Crystal & Space group & Method & Remark & Result \\
\hline
Cl4LaLu3O4 & I4mm, no. 107 & SevenNet-l3i5 (machine-learned potential) & doubtful: it relaxed to a cell whose proportions differ from the given one's by over 8% & G_VRH 17.83 GPa; Young's modulus (Voigt–Reuss–Hill average) 47.88 GPa; ω_max(Γ) of the simulation cell 595.7 cm⁻¹; alloy formation enthalpy from the P4/nmm parent compounds LaOCl and LuOCl 25.90 meV per atom; ν_VRH 0.343 \\
chalcopyrite cadmium silicon diarsenide & I-42d, no. 122 & r²SCAN & - & G_VRH 34.79 GPa; Young's modulus (Voigt–Reuss–Hill average) 89.28 GPa; c11 105.1 GPa; c12 49.52 GPa; c13 54.94 GPa; c33 89.02 GPa \\
sodium tellurate(IV) & P-3, no. 147 & GGA-PBEsol & doubtful & G_VRH 17.82 GPa; Young's modulus (Voigt–Reuss–Hill average) 46.15 GPa; ν_VRH 0.295; longitudinal sound velocity vl (polycrystalline) 3.877 km s⁻¹; shear sound speed (polycrystalline) 2.090 km s⁻¹; Debye temperature (elastic) 281.4 K \\
Hg3ZnSeSTe2 & Cm & PET-OMAD-S (machine-learned potential) & - & G_VRH 14.86 GPa; Young's modulus (Voigt–Reuss–Hill average) 40.41 GPa; ω_max(Γ) of the simulation cell 252.8 cm⁻¹; alloy formation enthalpy from the Cm parent compounds Hg3ZnSe2Te2 and Hg3ZnS2Te2 2.650 meV per atom; ν_VRH 0.360; longitudinal sound velocity vl (polycrystalline) 3.022 km s⁻¹ \\
ordered Si0.5Ge0.5C7 & Imm2, no. 44 & PET-OMat-S (machine-learned potential) & - & G_VRH 279.3 GPa; Young's modulus (Voigt–Reuss–Hill average) 643.6 GPa; ω_max(Γ) of the simulation cell 1189 cm⁻¹; alloy formation enthalpy from the Amm2 parent compounds SiC7 and GeC7 1.364 meV per atom \\
GeSeSn2Te2 & P3m1, no. 156 & GGA-PBEsol & - & G_VRH 28.33 GPa; Young's modulus (Voigt–Reuss–Hill average) 70.06 GPa; c11 90.72 GPa; c12 21.89 GPa; c13 30.61 GPa \\
Mo2CrN3 & P-6m2 & MACE-MPA-0 (machine-learned potential) & - & G_VRH 176.0 GPa; Young's modulus (Voigt–Reuss–Hill average) 459.2 GPa; c11 603.0 GPa; c12 280.1 GPa; c13 244.5 GPa; c33 800.8 GPa \\
CdNiS2 & P3m1, no. 156 & GGA-PBE & - & G_VRH 15.99 GPa; Young's modulus (Voigt–Reuss–Hill average) 44.02 GPa; c11 80.98 GPa; c12 49.45 GPa; c13 40.28 GPa; c33 117.9 GPa \\
CdI2-type hafnium(IV) selenide & - & PBE+D3(BJ) & - & G_VRH 27.26 GPa; Young's modulus (Voigt–Reuss–Hill average) 65.70 GPa; c11 121.8 GPa; c12 23.95 GPa; c13 8.99 GPa; c33 46.58 GPa \\
Si4TiV & F222, no. 22 & MACE-MPA-0 (machine-learned potential) & - & G_VRH 106.5 GPa; Young's modulus (Voigt–Reuss–Hill average) 259.9 GPa \\
Al3Co & Pm-3m & MEAM (force field) & - & G_VRH 59.76 GPa; Young's modulus (Voigt–Reuss–Hill average) 153.3 GPa; ω_max(Γ) of the simulation cell 400.0 cm⁻¹; ΔH_mix from the Fm-3m end members Al and Co -282.1 meV per atom; ν_VRH 0.282; longitudinal sound velocity vl (polycrystalline) 6.845 km s⁻¹ \\
C3GeSn4 & P-43m, no. 215 & GGA-PBE & - & G_VRH 55.43 GPa; Young's modulus (Voigt–Reuss–Hill average) 138.3 GPa; ω_max(Γ) of the simulation cell 500.7 cm⁻¹; alloy formation enthalpy from the F-43m parent compounds SnGe and SnC 222.5 meV per atom \\
AsGa2N & P-4m2, no. 115 & PET-MAD-S 1.6 (machine-learned potential) & - & G_VRH 55.61 GPa; Young's modulus (Voigt–Reuss–Hill average) 142.3 GPa; alloy formation enthalpy from the F-43m parent compounds GaAs and GaN 343.8 meV per atom; ν_VRH 0.279; longitudinal sound velocity vl (polycrystalline) 5.622 km s⁻¹; shear sound speed (polycrystalline) 3.112 km s⁻¹ \\
Al3As2Sb & Cmc21, no. 36 & PET-MAD-S 1.6 (machine-learned potential) & - & G_VRH 35.55 GPa; Young's modulus (Voigt–Reuss–Hill average) 89.53 GPa; ω_max(Γ) of the simulation cell 353.0 cm⁻¹; alloy formation enthalpy from the P63mc parent compounds AlSb and AlAs 20.24 meV per atom \\
AsIn3P2 & I-4m2, no. 119 & GGA-PBEsol & - & G_VRH 30.25 GPa; Young's modulus (Voigt–Reuss–Hill average) 78.24 GPa; c11 110.3 GPa; c12 29.11 GPa; c13 49.85 GPa; c33 89.37 GPa \\
ScAl2InO6 & Cm & MACE-MPA-0 (machine-learned potential) & - & G_VRH 56.95 GPa; Young's modulus (Voigt–Reuss–Hill average) 152.2 GPa; ω_max(Γ) of the simulation cell 739.5 cm⁻¹; alloy formation enthalpy from the Cm parent compounds ScAl3O6 and ScIn3O6 33.92 meV per atom; ν_VRH 0.336; longitudinal sound velocity vl (polycrystalline) 7.139 km s⁻¹ \\